At the r2SCAN level, the (110) facet of FeLiSi₂O₆ pyroxene (C2/c) (slab thickness = 12.6 Å) (remark: not the ground state) shows an electron affinity of 5.47 eV.

According to HSE06, the (010) surface of monoclinic wolframite-type CuWO4 (P2/c) (16.6 Å film) (remark: not the ground state) has an electron affinity of 6.34 eV.

At the LDA level, the (101̄1) facet of trigonal dilithium hexafluorozirconate (slab thickness = 12.6 Å) shows an electron affinity of 3.59 eV.

According to r2SCAN+rVV10, the (010) facet of scandium silver tin sulfide (Sc₂Ag₂SnS₆) (C2/m) (slab thickness = 16.7 Å) has an electron affinity of 4.34 eV.